First-principles data

GaSrAsTe (Cmc2_1, orthorhombic) by r2SCAN, of the electrons alone, at long wavelengths => birefringence 0.224, refractive index (RI) 3.034
BiAsO3 (P2_1/c, monoclinic) by r2SCAN, of the electrons alone, at long wavelengths => birefringence 0.105, refractive index (RI) 2.173